DFT results

| Crystal | Symmetry | System | Functional | Calculated Eg [eV] |
|---|---|---|---|---|
| Ca2 Rh1 Zn3 | - | film, in (10-10) orientation,, with a thickness of about 9 Å, orientation given in the ordered crystal's own axes | r2SCAN | 0.00 |
| Ir1 Ni2 | I4/mmm | (001) face, thickness t = 5.1 Å | HSE12 | 0.00 |
| GaBiTe2 | R-3m | (10-10) surface, 5.1 Å film | HISS | 0.34 |
| Co4 Ga3 Zn1 | R-3m | (10-10) face, thickness t = 4.6 Å | HSE06 | 0.00 |